Computed values

Crystal; Space group; System; experiment; Theory; Remark; Result
AlSb; -; -; shear modulus 32.5 GPa (isotropic average), Young's modulus 83 GPa (polycrystal, 298 K), C11 87.69 GPa (single crystal, 298 K), C12 43.41 GPa (zinc blende, 300 K), C44 40.76 GPa (zinc blende, 300 K), Poisson's ratio 0.26 (polycrystal, 298 K); HSE06 hybrid DFT; -; "G_VRH 32.75 GPa; E_Hill 82.29 GPa; elastic tensor component C11 87.19 GPa; elastic tensor component C12 40.82 GPa; elastic tensor component C44 41.27 GPa; Poisson's ratio (Voigt–Reuss–Hill average) 0.256"
Au2AgIn2; Pmmn; neutral indium monovacancy (VIn) (10-fold site), vs. pure elements, 30 atoms/cell; -; HSE06 hybrid DFT; doubtful: it includes the strain energy of another functional's geometry; E_f 1.4 eV
UNi2; P6_3/mmc; neutral nickel monovacancy (VNi) (site 2 of 2), simulation box of 36 atoms; -; DFT (PBEsol); -; "average outward movement of the atoms coordinating the defect site -0.024 Å; maximum displacement of a host atom from its unrelaxed position 0.099 Å"
CsNiC2N2Br; I4/mmm; -; -; DFT (PBEsol); -; formation energy -0.3 eV per atom